Calculated properties

| formula | space group | system | theory | remark | result |
|---|---|---|---|---|---|
| alpha-quartz silicon dioxide | - | point defect As(O), M_tot = 0 μ_B at q = +3, M_tot = 1 μ_B at q = +2 | DD-r2SCAN | it has rearranged away from the named sites; an unsure charge correction; a lower state was found | configuration-coordinate difference ΔQ between the q = +3 and q = +2 equilibrium geometries 6.51 amu^½ Å; maximum ionic displacement between the +3 and +2 charge states 0.61 angstrom |
| a stack of monoclinic HfO2(001) between TaC(001) electrodes | - | interface 1 | LAK | one small model of the interface; the same calculation in HSE06 failed its lab check on electron barriers | hole barrier height from the Fermi level to the oxide VBM 4.18 eV |
| clean Mo(110) surface | - | reaction [C4H9S]* + HfCl4 → Cl* + [C4H9S]HfCl3* at a full inhibitor layer of butanethiol (bound by BuSH → C4H9S* + ½ H2; 5.9 per nm²), less one molecule per cell,, 1.54 nm² supercell, gas pressure 10 Pa | transition-state theory on r2SCAN+rVV10 | not checked against measurements; from a constrained structure, not a true saddle; the top may be a constrained point on the way into the layer; with estimated vibrations | Arrhenius activation energy of the surface reaction starting from the adsorbed state at 250 °C 1.72 eV; base-10 logarithm of the Arrhenius A factor for reaction from the adsorbed precursor state in s⁻¹ at 250 °C 12.8; log k (base 10, k in s⁻¹) for the surface reaction from the adsorbed state at 250 °C -3.7; log10(k_rev/s⁻¹) at 250 °C -11.4; log10 of the reaction probability at 250 °C -17.7 |
| TiN(111) + 1 ML O (next-layer N sites) + 1/3 ML H (on O) | - | reaction O-H* + TiCl4 → O-TiCl3* + HCl, 0.93 nm² supercell, gas pressure 10 Pa | transition-state theory on optB88-vdW//r2SCAN+rVV10 | r2SCAN+rVV10 missed its lab check on sticking probabilities; a structure isn't fully relaxed | Arrhenius activation energy of the surface reaction starting from the adsorbed state at 250 °C 0.44 eV; log k (base 10, k in s⁻¹) for the surface reaction from the adsorbed state at 250 °C 9.6; log10(k_rev/s⁻¹) at 250 °C 9.3; log10 of the reaction probability at 250 °C -0.2 |
| rutile-type TiO2 with 2 substitutional Al on the Ti sublattice and 1 vacancy on the O sublattice per 8-formula-unit cell | - | most stable of the configurations considered, (110) layer coherent with RuO2, sp. gr. Cm, a ≤ b (ideal rutile axes), single domain at 0 K, cell shape and volume fixed | r2SCAN+rVV10 with PBEsol's Born charges and ε∞ | this method missed its lab check; the cell is polar, so this may be a frozen ferroelectric's response; undoped rutile TiO2 comes out much too soft | ⟨ε_s⟩ 42.3; out-of-plane ε(0) 31.6; static ε_r (E ∥ a) 32.0; static κ along the b axis 32.0; static dielectric tensor component ε_cc 62.9 |
| one Al atom on substrate-free graphene with a V_6 hole (one C6 ring removed) and one H attached to each of its 6 rim atoms | - | - | RPBE on r2SCAN+rVV10 geometries | the same calculation in r2SCAN+rVV10 missed its lab check | maximum binding energy over all sites, relative to the free atom (positive = bound) 0.89 eV; transition-state energy for penetration relative to the free atom 0.76 eV; ΔE at the most stable site, relative to an adatom on the defect-free sheet -0.24 eV; ΔE_TS for passing through the sheet (ref. adatom on pristine sheet) 1.41 eV |
| bixbyite yttrium(III) oxide | - | point defect Pd(i), at the chemical-potential limit giving the lowest formation energy, Δμ(Pd) = 0 eV (elemental reference) | r2SCAN with HSE06 band edges | a lower state may be missing; not checked against measurements | formation energy (charge +2, Fermi level at VBM) -1.31 eV; formation energy (charge +1, Fermi level at VBM) 0.83 eV; formation energy (charge 0, Fermi level at VBM) 3.71 eV; formation energy (charge -1, Fermi level at VBM) 8.86 eV; formation energy (charge -2, Fermi level at VBM) 13.25 eV; formation energy (charge -3, Fermi level at VBM) 18.82 eV |
| dissociation of adsorbed AlH3Cl into adsorbed AlH2Cl and H on the Al/Sc-terminated Al3Sc(111) surface | - | - | harmonic transition-state theory on RPBE//rev-vdW-DF2 | the saddle has no imaginary mode on a rigid slab; the saddle is mainly another motion than the bond's breaking | log10 of the rate constant of the forward reaction in s⁻¹ at 200 °C 12.5; log10 of the rate constant of the forward reaction in s⁻¹ at 300 °C 12.3; log10 of the rate constant of the forward reaction in s⁻¹ at 400 °C 12.2; common logarithm of the rate constant of the back reaction in s⁻¹ per site, at 300 °C and unit coverages 8.4 |
| monocation [Cu(C3H4N2)(OH)(H2O)3]⁺ in water solution | - | square pyramidal, doublet, ligand bound by 1 ring N, protonated at ring N; ligand, in any protonation state: imidazole | ωB97M-V/SMD//B3LYP-D4 with 12 explicit outer waters | - | net IAO charge on the outer-sphere waters 0.18 e |
| the gas-phase dissociation FeCpCl(CO) → FeCl(CO) + Cp | - | - | B2GP-PLYP-D3(BJ)//ωB97X-D3(BJ) | not checked against measurements; a ground state's spin is unsure; spin-contaminated | bond dissociation energy D_0 2.78 eV |
| HfF4(100) with one added HfF4 unit | - | ligand transfer F* + Hhfac → hfac* + HF, which hands hfac to the added Hf atom (originally bonded to 6 F), 1.52 nm² cell | r2SCAN+rVV10 | the product has a lower form | ZPE correction to the reaction energy (separated reactants → separated products) -0.10 eV |
| HZO | Pc, No. 7 | point defect V(O), polar orthorhombic, layer-by-layer Hf/Zr ordering on (001), defect charge +1, total spin 1/2, O site (nearest neighbors: 1 Hf + 2 Zr, avg. 2.11 Å), defect point group ≈ C1 | PBEsol on HSE06 geometries | - | total spin population on the Hf atoms 0.20 electrons; total spin population on the O atoms 0.37 electrons; total spin population on the Zr atoms 0.43 electrons |
| clean W(110) surface | - | methoxo(methyl)bis(methylcyclopentadienyl)hafnium adsorbed on a full inhibitor layer of trimethoxy(propyl)silane (bound by Si(nPr)(OMe)3 → SiC5H13O2* + CH2O* + ½ H2; 2.0 per nm²), 1.48 nm² supercell, gas pressure 10 Pa | transition-state theory on optB88-vdW//r2SCAN+rVV10 | not checked against measurements; with estimated vibrations | lg θ_eq for molecular adsorption at 250 °C, with no reactions considered -2.4 |
| yttrium copper silicide (Y3Cu4Si4) | Immm, No. 71 | r2SCAN-relaxed structure, a < b < c | PBEsol | - | product of bulk resistivity and electron mean free path for current along a, with constant mean free path 21.0 ×10⁻¹⁶ Ω m²; product of bulk resistivity and electron mean free path for current along b, with constant mean free path 28.9 ×10⁻¹⁶ Ω m²; product of bulk resistivity and electron mean free path for current along c, with constant mean free path 47.8 ×10⁻¹⁶ Ω m²; ρλ (constant λ, from direction-averaged σ) 29.1 ×10⁻¹⁶ Ω m² |
| hexagonal gallium(III) nitride | - | point defect Si(N), q = -1, n_def = 1 × 10²⁰ cm⁻³, no scattering by free carriers | HSE06 (partly with r2SCAN force constants) + T-matrix and Boltzmann transport | the same calculation in r2SCAN missed its lab check on dopants that give free carriers; the defect's scattering is probably a little low; the change in the bonds probably reaches beyond the atoms calculated | mean phonon-defect scattering rate τ⁻¹ at a frequency of 1 THz 0.088 ns⁻¹; mean phonon-defect scattering rate τ⁻¹ at a frequency of 1.5 THz 0.48 ns⁻¹; mean phonon-defect scattering rate τ⁻¹ at a frequency of 2 THz 1.8 ns⁻¹; mean phonon-defect scattering rate τ⁻¹ at a frequency of 3 THz 18 ns⁻¹; mean phonon-defect scattering rate τ⁻¹ at a frequency of 4 THz 110 ns⁻¹; mean phonon-defect scattering rate τ⁻¹ at a frequency of 6 THz 74 ns⁻¹ |
| model 3 of the SiO2/Si(001) interface | - | O atom (bonded to 2 Si at 1.63 to 1.66 Å with an angle of 145°; 2.5 Å from the defect's centre; 0.1 Å into the Si from the interface) at a regular Si-Si bond with added S (charge 0; 1.5 Å into the Si from the interface) in a stack | HSE06 ΔSCF | atoms' shifts narrowly missed their lab check; one small model of the interface | change in the same atom's O 1s binding energy on introducing the defect 0.43 eV |